First-principles data

- polar orthorhombic (Pca21) Hf0.5Zr0.5O2 with La on 6.25% of the cation sites and compensating vacancies on 1.56% of the O sites, (111) film at +1% biaxial strain, one quasi-random Hf15Zr15La2O63 cell, uniform polarization reversal with the polar and spacer layers swapping roles: r2SCAN+rVV10 (remark: this method missed its lab check; real films switch at far lower fields) intrinsic coercive field from the maximum slope of the switching path, forward 10.3 MV/cm, intrinsic coercive field from the maximum slope of the switching path, backward 4.9 MV/cm
- InGaZnO4 [P2/m], N on O's site next to N on O's site, with its cations ordered, in its lowest form at each charge: r²SCAN (remark: its two charges lie on unlike sites or axes; not checked against measurements) (+1/-1) defect level above the top of the valence band 1.15 eV, ∂(ε(+1/-1) − E_VBM)/∂P -5 meV/GPa, d[E_C − ε(+1/-1)]/dP 25 meV/GPa